Simulation summary

SiF2 on Ru(0001) with one hcp-hollow O per four surface Ru atoms in a (2×2) arrangement (intact molecule, surface coverage 0.99 nm^-2) was studied in r2SCAN+rVV10 (remark: a bond of the surface opens), where its adsorbate charge state from Bader charge analysis (net charge, electron gain negative) equals 0.85 e and its work function shift upon adsorption equals 0.54 eV.
AlCl3I adsorbed on the (110) facet of Al3Ta with Al as the terminating layer was studied in rev-vdW-DF2 (remark: some starts fell apart, so it may be short-lived), where its sum of net atomic Bader charges over the adsorbate equals -0.88 e, its change in work function due to adsorption of one adsorbate per 1.4 nm² equals 0.75 eV and its harmonic ν_max of the adsorbate equals 535 cm-1.
Within rev-vdW-DF2, SiH3 adsorbed on Si-terminated tetragonal MoSi2(112) precovered with 14.5 F per nm² (1.24 nm² cell) (remark: the surface itself rearranges; the layer rearranges into a higher form than its reference, and a lower one may exist; an adsorbed state may be short-lived; the layer has a lower arrangement that the search missed; may include a further rebuilding of the surface) is found to have a sum of net atomic Bader charges over the adsorbate of 0.32 e, an adsorbate-induced work function change of -0.62 eV and a harmonic ν_max of the adsorbate of 2208 cm-1.
Zr(NMe2)4 adsorbed on bare α-Al2O3(0001) (intact molecule, surface coverage 0.73 nm^-2) was studied in r2SCAN+rVV10, where its adsorbate charge state from Bader charge analysis (net charge, electron gain negative) equals -0.15 e and its E_vac(after adsorption) − E_vac(before adsorption) equals -0.69 eV.
B2H6 on dehydrated amorphous SiO2 with strained, exposed Si and 1.4 free OH/nm² (intact molecule, surface coverage 0.69 nm^-2) was studied in r2SCAN+rVV10 (remark: one small patch, and a learned potential made the glass; the surface is metastable, as it has a lower form), where its adsorbate charge state from Bader charge analysis (net charge, electron gain negative) equals 0.01 e and its E_vac(after adsorption) − E_vac(before adsorption) equals -0.05 eV.
trimethylchlorosilane (TMCS) adsorbed on clean Pt(111) (intact molecule, surface coverage 0.94 nm^-2) was studied in r2SCAN+rVV10 (remark: at best metastable, as a reacted form is lower in r2SCAN+rVV10), where its adsorbate charge state from Bader charge analysis (net charge, electron gain negative) equals 0.11 e and its work function shift upon adsorption equals -1.20 eV.
Within rev-vdW-DF2, phosphorus adatom on the silicon-terminated TaSi2(10-12) surface is found to have a sum of net atomic Bader charges over the adsorbate of -1.03 e, a change in work function due to adsorption of one adsorbate per 1.53 nm² of 0.01 eV and a harmonic ν_max of the adsorbate of 321 cm-1.
Within r2SCAN+rVV10, SiH2I2 on a (2×2)-O overlayer at fcc hollows on Ir(111), θ_O = 1/4 ML (intact molecule, surface coverage 0.98 nm^-2) (remark: at best metastable, as a reacted form is lower in r2SCAN+rVV10) is found to have an adsorbate charge state from Bader charge analysis (net charge, electron gain negative) of 0.60 e and a work function shift upon adsorption of 0.32 eV.
BH2 adsorbed on Mo(111) was studied in rev-vdW-DF2, where its sum of net atomic Bader charges over the adsorbate equals -0.78 e, its change in work function due to adsorption of one adsorbate per 1.2 nm² equals 0.01 eV and its harmonic ν_max of the adsorbate equals 1928 cm-1.
Within rev-vdW-DF2, CH2CHCH2 adsorbed on the Cu(111) surface is found to have a sum of net atomic Bader charges over the adsorbate of -0.21 e, a change in work function due to adsorption of one adsorbate per 0.9 nm² of -0.57 eV and a harmonic ν_max of the adsorbate of 3100 cm-1.
Within r2SCAN+rVV10, 1,3-dimethylimidazol-2-ylidene adsorbed on hydroxylated monoclinic ZrO2(-111), with 4.5 bridging OH per nm² (coverage 0.75 per nm², intact) (remark: a bond of the surface opens) is found to have an adsorbate charge state from Bader charge analysis (net charge, electron gain negative) of 0.12 e and an E_vac(after adsorption) − E_vac(before adsorption) of -0.86 eV.
Ti(N(CH3)2)Cl adsorbed on Al-terminated Al3Ti(110) was studied in rev-vdW-DF2 (remark: the program warned about an electronic state), where its sum of net atomic Bader charges over the adsorbate equals -0.45 e, its change in work function due to adsorption of one adsorbate per 1.4 nm² equals -0.37 eV and its harmonic ν_max of the adsorbate equals 2984 cm-1.